Computed values

When Ga on Si's site next to Sc on Si's site in 4H-SiC (P63mc) (4H polytype, charge -1, spin 1/2, on the hexagonal site of Si and the quasi-cubic site of Si, about Cs symmetry, nucleus: C with 2 Si at 1.82 to 1.83 Å, 1 Ga at 2.00 Å and 1 Sc at 2.12 Å, with the most spin) is calculated with DD-PBE0 on HSE06 geometries, the isotropic ¹³C hyperfine coupling a is 46.1 MHz, the axial ¹³C hyperfine coupling b (A∥ = a + 2b) is 49.5 MHz and the net spin on the atom (in its Voronoi cell) is 0.513 electrons.